Simulation summary

When I41/a SrWO4(001) on I4mm BaSrTi2O6(110) [perovskite (100)] is calculated with r²SCAN+rVV10, the interfacial work of separation is 1.25 J m-2, the shortest nearest-neighbour distance across the interface is 2.16 Å and the dipole-induced potential shift at the interface is -0.86 eV. When trigonal CaMg$_{2}$Sb$_{2}$(0001) on an orthorhombic Sb$_{2}$Se$_{3}$(100) substrate is calculated with r²SCAN+rVV10 with HSE06 band edges, the VBO (CaMg$_{2}$Sb$_{2}$ − Sb$_{2}$Se$_{3}$) is 1.20 eV and the CBO (CaMg$_{2}$Sb$_{2}$ − Sb$_{2}$Se$_{3}$) is 1.04 eV. We ran r²SCAN+rVV10 on a tetragonal Zr$_{3}$GeO$_{8}$(001)/bcc Mo(100) stack (remark: this method missed its lab check) and found that its bulk static dielectric constant of the film material along the film normal is 15.7 and its high-frequency relative permittivity ε$_{∞}$ of the film's bulk crystal along the interface normal is 4.56. When Ag(001) on Ta2O5(100) (B-type pentoxide structure) is calculated with r²SCAN+rVV10 with HSE06 band edges, the electron injection barrier is 0.42 eV. We ran r²SCAN with HSE06 band edges on largely disordered Ir$_{3}$Pb/a-Al$_{2}$O$_{3}$ (remark: a learned potential made the glass; doubtful) and found that its hole injection barrier is 3.565 eV. When the In$_{0.4375}$Ga$_{0.5625}$As/In$_{0.75}$Ga$_{0.25}$P heterojunction, strained to InP (001) is calculated with HSE06+SOC, the CBO (In$_{0.75}$Ga$_{0.25}$P − In$_{0.4375}$Ga$_{0.5625}$As) is 0.343 eV, the VBO (In$_{0.4375}$Ga$_{0.5625}$As − In$_{0.75}$Ga$_{0.25}$P) is 0.367 eV, the computed E$_{g}$(In$_{0.4375}$Ga$_{0.5625}$As) is 0.627 eV and the computed E$_{g}$(In$_{0.75}$Ga$_{0.25}$P) is 1.337 eV. We ran r²SCAN+rVV10 with dielectric-dependent hybrid r²SCAN band edges on tetragonal AlInAs$_{2}$(001) [zincblende (100)] on a tetragonal MgSiAs$_{2}$(001) substrate, coincidence cell 2 (remark: not checked against measurements) and found that its VBO (AlInAs$_{2}$ − MgSiAs$_{2}$) is 0.16 eV and its CBO (AlInAs$_{2}$ − MgSiAs$_{2}$) is -0.23 eV. We ran r2SCAN meta-GGA on interfacial Sc_Ni in NiSi(101)/Si(111) (incorporated dose: 1.95x10^14 at/cm2) (remark: another sort of site lies lower; a lone dopant may differ; an idealized interface; this method failed its lab check) and found that its interstitial site energy in the bulk-like region of Si, referenced to the main interfacial site is 2.43 eV, its E$_{rel}$ of the interface interstitial vs. the main interface site is -0.31 eV, its energy at the Ni site in the second atomic layer of NiSi relative to the main interface site is 0.00 eV, its energy at the Ni site in bulk NiSi relative to the main interface site is 2.02 eV and its energy at the Si site in bulk NiSi relative to the main interface site is 0.83 eV. When the V(110)/ZrO$_{2}$(111) (baddeleyite structure) interface is calculated with r²SCAN+rVV10 (remark: this method failed a lab check: a work of adhesion's change between two substrates), the interfacial work of separation is 2.49 J m-2, the interfacial work of adhesion (bounded above by 2γ of the metal) is 2.49 J m-2 and the contact angle θ is 99 °. We ran r²SCAN+rVV10 on an orthorhombic NbB(111)/orthorhombic PtSi(101) stack and found that its interfacial work of separation is 3.44 J m-2, its shortest nearest-neighbour distance across the interface is 2.08 Å and its Φ(NbB) − Φ(PtSi) is -0.92 eV. We ran r²SCAN with HSE06 band edges on Ca on 6H-SiC(0001) (remark: this method failed its lab check) and found that its electron injection barrier is 1.14 eV and its hole injection barrier is 1.77 eV. When monolayer PbI2 on W(110) is calculated with r²SCAN+rVV10 (remark: the sheet didn't stay whole), the unrelaxed separation energy per unit area is 2.364 J m-2, the height of the monolayer above the substrate surface is 2.401 Å, the work function Φ of the contact is 4.907 eV and the E$_{vac}$(with sheet) − E$_{vac}$(without sheet) is -0.268 eV. When the In$_{0.0625}$Al$_{0.9375}$As$_{0.9375}$P$_{0.0625}$/Al$_{0.5625}$Ga$_{0.4375}$As heterojunction, strained to Al$_{0.5625}$Ga$_{0.4375}$As (110) is calculated with HSE06+SOC, the CBO (Al$_{0.5625}$Ga$_{0.4375}$As − In$_{0.0625}$Al$_{0.9375}$As$_{0.9375}$P$_{0.0625}$) is 0.226 eV, the VBO (In$_{0.0625}$Al$_{0.9375}$As$_{0.9375}$P$_{0.0625}$ − Al$_{0.5625}$Ga$_{0.4375}$As) is -0.197 eV, the computed E$_{g}$(In$_{0.0625}$Al$_{0.9375}$As$_{0.9375}$P$_{0.0625}$) is 1.928 eV and the computed E$_{g}$(Al$_{0.5625}$Ga$_{0.4375}$As) is 1.957 eV. When the Os(0001)/YF$_{3}$(010) (β-YF3 structure) interface is calculated with r²SCAN+rVV10 with HSE06 band edges, the electron injection barrier is 4.05 eV. When the YB$_{12}$/α-Ga$_{2}$O$_{3}$(11$\bar{2}$0) interface is calculated with r2SCAN meta-GGA, the interfacial energy is -1.06 J m-2. When cubic CdSe(100) on a cubic InP(100) substrate, coincidence cell 2 is calculated with r²SCAN+rVV10 with HSE06 band edges (remark: this method missed its lab check), the CBO (CdSe − InP) is -0.11 eV. When Pm-3m ScPt(110) on P212121 Ag2SiO3(010) is calculated with r²SCAN+rVV10 with HSE06 band edges (remark: this method failed a lab check: a barrier's change between two metals on one substrate), the electron injection barrier is 0.37 eV and the hole injection barrier is 1.65 eV. We ran r²SCAN+rVV10 on an orthorhombic La$_{3}$TaO$_{7}$(110)/fluorite CaF$_{2}$(111) stack and found that its interfacial work of separation is 0.85 J m-2, its shortest nearest-neighbour distance across the interface is 2.24 Å and its dipole-induced potential shift at the interface is -1.15 eV. We ran r²SCAN+rVV10 on Im-3m K(100) on Pna21 BeSiN2(010) and found that its shortest nearest-neighbour distance across the interface is 2.60 Å and its dipole-induced potential shift at the interface is -2.22 eV. When the GaN/Al$_{0.5}$Ga$_{0.5}$N heterojunction, strained to ZnO (10$\bar{1}$0) is calculated with HSE06+SOC (remark: this method failed a lab check: barrier for holes), the VBO (GaN − Al$_{0.5}$Ga$_{0.5}$N) is 0.262 eV. We ran r²SCAN with HSE06 band edges on the V$_{3}$Pd/InAlP$_{2}$(110) interface (remark: this method failed its lab check) and found that its electron injection barrier is 0.93 eV and its hole injection barrier is 1.30 eV. When Na(110) on KBr(001) (rock salt structure) is calculated with r²SCAN+rVV10 with HSE06 band edges, the electron injection barrier is 0.95 eV. We ran r²SCAN with HSE06 band edges on the ScGa$_{2}$/CdS(0001) interface (remark: this method failed its lab check) and found that its electron injection barrier is -0.35 eV and its hole injection barrier is 2.51 eV. We ran r2SCAN meta-GGA on crystalline ScTa/a-Al$_{2}$O$_{3}$, with 2 O/nm² at the interface (remark: a learned potential made the glass) and found that its work function Φ of the detached electrode is 3.182 eV and its unrelaxed interfacial separation energy per unit area is 3.761 J m-2.